Computed values

SnBi2Te2 (P-3m1, trigonal); r²SCAN+rVV10; −ε′/ε″ (350 nm) 1.50